Computed values

According to LAK on r²SCAN geometries, an O atom (bonded to 1 In and 2 Ga; to 1 In, 2 Ga and 1 Zn without the defect; 2.75 Å from the defect) at interstitial H (charge +1; as a hydroxyl; nearest metals Ga at 2.3 Å, Ga at 2.7 Å, In at 2.8 Å, Zn at 2.9 Å and In at 3.0 Å) in a-InGaZnO$_4$ (cooling rate 3 K/ps) (remark: such values missed their lab check; a learned potential made the glass; includes a lasting rearrangement of the glass; the sign means little, as η is near 1) has a ¹⁷O quadrupole coupling C_Q (eQV_zz/h) of 4.20 MHz.
At the r²SCAN on r²SCAN+rVV10 geometries level, reacted SiMe3(NMe2) (split into C4H12NSi (on Ga and N) and CH3 (on Ga)) on bare (10$\bar{1}$0) face of GaN (adsorbed at an areal density of 1.01/nm²) (remark: other products may be lower) shows a vacuum level with the adsorbate relative to that of the adsorbate-free surface of -1.07 eV.